DFT results

Crystal; Space group; System; Method; Remark; Result
reaction Ir(CH2CHCHCH2)(Cp)* → Ir(CH2CHCHCH2)* + (Cp)* on Ir(111) precovered with 7.4 O per nm²; -; simulation cell of 1.61 nm² in the surface plane; harmonic transition-state theory on rev-vdW-DF2; "this method missed its lab check on clean surfaces' barriers; DFT didn't follow the whole path; may be too fast, as any rise to the separated fragments isn't counted"; "lg(k_fwd/s⁻¹) at 200 °C 0.1; lg(k_fwd/s⁻¹) at 300 °C 2.5; lg(k_fwd/s⁻¹) at 400 °C 4.2"
amorphous In-Ga-Zn oxide (In:Ga:Zn = 3:2:1); -; In atom (bonded to 5 O at 2.09 to 2.21 Å), defect-free, quenched sample 4; r2SCAN meta-GGA; "such values missed their lab check, which had only other elements; a learned potential made the glass"; "indium-115 quadrupolar coupling C_Q 239 MHz; asymmetry parameter of the nuclear quadrupole interaction 0.84"
hexagonal SiC; P6_3mc; Mo dopant on the Si sublattice at the C core of the 90° Shockley partial on the basal plane, 4H polytype, Burgers vector 1/3⟨1-100⟩, line along ⟨11-20⟩, glide plane (0001), core structure: glide set, with the double-period reconstruction, one defect per 12.3 Å of line; HSE06 on r²SCAN geometries; not checked against measurements; "equilibrium charge state q at the dislocation core for E_F = E_VBM + E_g/2 0.00 e; thermodynamically stable defect charge state in bulk, midgap Fermi level 0.00 e; core-site defect level (+1/0) above bulk E_v 0.99 eV; core-site defect level (0/-1) above bulk E_v 1.89 eV; bulk defect level (+2/+1) above E_v 0.54 eV; bulk defect level (+1/0) above E_v 1.19 eV"
elementary step CH3N(CH2)CH3* → CH3N(CH2)CH2* + H* on the Al/Cu-terminated θ-CuAl2(101) surface; -; -; rev-vdW-DF2; not checked against measurements; reaction energy with each species adsorbed separately 0.46 eV
amorphous In-Ga oxide (In:Ga = 2:1); -; "O atom (of a hydroxyl; neighbours Ga at 2.04 Å (which has 6 O), In at 2.32 Å (5 O), In at 2.39 Å (6 O); H at 0.971 Å; 0.97 Å from the defect) at interstitial H (charge +1; as a hydroxyl; nearest metals Ga at 2.4 Å, In at 2.6 Å, Ga at 2.9 Å, In at 2.9 Å and In at 3.1 Å)"; r2SCAN meta-GGA; "such values missed their lab check; a learned potential made the glass"; "nuclear quadrupole coupling constant C_Q of ¹⁷O -6.42 MHz; asymmetry parameter of the nuclear quadrupole interaction 0.58"
Bi at the Σ13 (431)[-111] symmetric tilt grain boundary in fcc Cu; -; one solute atom per 0.98 nm²; r2SCAN meta-GGA; only its sign was checked against measurements; "Rice-Wang ΔW_sep per solute, most favorable free-surface site on either side of the fracture (< 0 embrittling) -1.80 eV; ΔW_sep per unit area with the solute on its preferred fracture surface, at the most stable site -0.29 J m⁻²"
β-Si3N4(0001) with NH2 and NH coverages of 6.0 and 6.0 nm⁻²; -; "band of the symmetric Si-N stretch of NH bonded to two Si (mixed with the antisymmetric Si-O stretch of O bonded to C and Si; the lower in wavenumber of 2 such; one mode per cell) at the reacting site after the step N-H* + Si(nPr)(OMe)3 → N-Si(nPr)(OMe)2* + MeOH, lateral cell size 1.5 nm²"; rev-vdW-DF2; "such values missed their lab check in r2SCAN+rVV10; the product may have lower forms"; band position (harmonic approximation) 751 cm^-1
a-In2O3; -; "O atom (bonded to 4 In; 2.62 Å from the defect) at an O vacancy holding one H (charge +1; as H on metal; the missing O was bonded to 4 In; nearest metals In at 2.3 Å, In at 2.4 Å, In at 2.5 Å, In at 2.5 Å and In at 3.0 Å)"; HSE06 on r²SCAN geometries; "such values missed their lab check; a learned potential made the glass"; nuclear quadrupole coupling constant C_Q of ¹⁷O 2.55 MHz
amorphous SiO2 surface model (OH coverage = 4.1 nm⁻²); -; "band of the Si-O stretch of OH bonded to Si (mixed with the motion of the slab's own bonds; 4 modes per cell) at the reacting site before the step O-H* + SiMe3(OMe) → O-SiMe2(OMe)* + CH4, lateral cell size 1.5 nm²"; r²SCAN+rVV10; "not checked against measurements; one small patch, and a learned potential made the glass"; infrared intensity I_⊥ (per cell, field perpendicular to the surface plane) 240 km/mol
clean rutile TiO2(110) slab; -; ordered monolayer of the carboxylic acid C7HF5O2 (R-COOH → RCOO* + H*, R = pentafluorophenyl, H* on a surface anion), Γ = 3.49 molecules nm⁻², 2/cell; rev-vdW-DF2; "not checked against measurements; sensitive to the slab's thickness"; "reaction energy per molecule relative to the uncoated surface and gas-phase molecules (negative = favorable) -2.00 eV; area-normalised energy of reaction between the uncoated substrate and the vapour (negative when exothermic) -7.0 eV/nm²"
hydrogenated amorphous silicon (a-Si:H) containing 10% hydrogen (H12Si108 supercell); -; reaction Si-Si + CH3OH → Si-OCH3 + H-Si of one molecule with one Si-Si bond, at one 2.43 Å bond picked for a low product, with the attacked Si bonded to 4 Si, and the leaving Si to 4 Si at angles of 62°, 91° and 119° to the bond; r²SCAN+rVV10; "this method missed its lab check on reaction energies; a learned potential made the glass; some cells of the glass have a lower form"; net reaction energy E_rxn (reference: molecule in vacuum and empty glass matrix, negative values favorable) -1.33 eV
amorphous In-Zn-O with In:Zn = 5:1; -; In atom (bonded to 6 O at 2.06 to 2.33 Å), defect-free quenched configuration #6; r2SCAN meta-GGA; "such values missed their lab check, which had only other elements; a learned potential made the glass"; "indium-115 quadrupolar coupling C_Q 278 MHz; asymmetry parameter of the nuclear quadrupole interaction 0.28"
GaAl3P4; P-43m; interstitial Mn, an ordered alloy; r²SCAN with HSE06 band edges; "a lower state may be missing; such peaks were too low in GaN"; emission peak energy for radiative hole capture in charge state +1 1.19 eV
rutile SnO2; P42/mnm; Al on Sn's site, with the pure elements as reservoirs; HSE06 hybrid DFT; "not converged with the cell's size; not checked against measurements"; formation energy at the VBM for charge state +3 -2.63 eV
single interstitial Re atom in a-Ru80P20; -; largest-void insertion with ionic relaxation, mean of the per-site values; PBEsol on r²SCAN geometries; "not checked against measurements; a learned potential made the glass"; "insertion energy relative to bulk Re 0.78 eV; solution energy at the saddle point of the lowest-barrier hop, relative to bulk Re 2.08 eV"
bare Co(0001); -; "C atom (in C2H5Zn; bonded to 3 H and C) of the adsorbed product of the step ZnEt2 → ZnEt* + Et*, coverage 1.19 per nm²"; r²SCAN ΔSCF on r²SCAN+rVV10 geometries; "not checked against measurements; the product may have lower forms"; initial-state part of the C 1s shift (relative to C bonded to 3 H and C in gaseous ZnEt2, after adding the adsorbate-free surface's work function) 0.84 eV
aqueous Hf-O scission with HF as the etching species (Hf(OH)3-OHf(OH)3 cluster for HfO2); -; 4 extra explicit H2O, [etchant] = 1 M, incoming ligand coordinates to the metal first; r²SCAN-D4/SMD//B3LYP-D4; "this method missed its lab check; includes the metal's uptake of water; the metal may hold too few waters; forms with a further bridge, which can be much lower, were left out"; "G(reactant complex) − G(separated reactants) at 25 °C -113.9 kJ mol⁻¹; first transition-state free energy referenced to the reactants at infinite separation (hafnium–fluorine bond formation, 25 °C) -79.3 kJ mol⁻¹; free energy of intermediate 1 (bond not yet cleaved, new ligand other than water bound to the metal) at 25 °C with respect to the separated reactants -152.0 kJ mol⁻¹; TS2 free energy vs. free reactants (2 H transfers, 25 °C) -109.1 kJ mol⁻¹; Gibbs free energy of the second intermediate (bond intact, new non-water ligand on the metal) relative to the separated reactants at 25 °C -107.4 kJ mol⁻¹; Gibbs free energy change from the isolated reactants to transition state 3 (hafnium–oxygen bond scission) at 25 °C -104.0 kJ mol⁻¹"
amorphous Ru45Si30O25 (a-Ru45Si30O25); -; structure obtained by quenching the liquid; DFT (PBEsol); "its elements have begun to separate, so it may depend on the cell's size; a learned potential made the glass"; density of states at the Fermi energy N(E_F) 0.56 states/(eV atom)
bare (001) surface of C54-TiSi2; -; "surface Ti atom (bonded to 5 Si, and to 2 C of the adsorbate; level with the adsorbate-free surface's top heavy atom) beside intact adsorbed Mo(CO)6, surface coverage 0.64 nm⁻²"; PBEsol ΔSCF on r²SCAN+rVV10 geometries; "its lab check passed, but had no case like this; the thin slab distorts; the surface is metastable, as it has a lower form; at best metastable, as a reacted form is lower"; Ti 2p3/2 binding energy shift relative to the substrate peak 0.65 eV
an extra Re atom in amorphous WSi2; -; relaxed from the largest voids, mean over sites; r2SCAN meta-GGA; "not checked against measurements; a learned potential made the glass"; insertion energy relative to bulk Re -0.60 eV
tetragonal SrTiO3; I4/mcm; vanadium (V, which isn't a vacancy) on Ti's site, net spin 1 μB at charge 0 and 2 μB at charge -1; HSE06 hybrid DFT; "depends on the cell's size; may include a distortion of the host itself; such values missed their lab check"; "Franck–Condon relaxation energy in charge state 0 after a vertical transition from charge state -1 1.08 eV; dimensionless Huang–Rhys coupling constant S for the defect relaxing in charge state 0 from its charge -1 geometry 21; accepting-mode phonon energy ħΩ for charge state 0, along the 0/-1 configuration coordinate 44 meV; Franck–Condon relaxation energy in charge state -1 after a vertical transition from charge state 0 1.06 eV; dimensionless Huang–Rhys coupling constant S for the defect relaxing in charge state -1 from its charge 0 geometry 23; accepting-mode phonon energy ħΩ for charge state -1, along the 0/-1 configuration coordinate 38 meV"
hexagonal Ti2AlN; P6_3/mmc; B bound to the Al vacancy, B coordination: 6 Al + 6 Ti, vacancy E_f included, reference states: α-B (rhombohedral) and pure Al; RPBE on rescaled r²SCAN geometries; not checked against measurements; solution energy without ZPE correction 2.21 eV
ordered Hf0.5Zr0.5O2; Pc; La_Hf-V_O pair, polar orthorhombic phase, Hf and Zr in alternate (001) planes, charge 0, spin 1/2, on the O site with 2 Hf and 1 Zr at a mean 2.11 Å, about C1 symmetry, nucleus: Zr with 7 O at 2.04 to 2.27 Å, 3.53 Å from the atom with the most spin; HSE06 hybrid DFT; "the isotropic part is numerically unsure by about 3 MHz; the isotropic part lacks core polarization"; isotropic hyperfine parameter a for zirconium-91 -14.3 MHz
cubic Al; Fm-3m; Rh diffusion via vacancies, substituting for Al, as a complex with a vacant Al site; optB86b-vdW on r²SCAN geometries; not checked against measurements; "3D migration barrier 1.31 eV; energy of the highest solute–vacancy exchange transition state above the lowest-energy solute–vacancy pair 1.31 eV; impurity–vacancy binding energy (positive if attractive) -0.04 eV"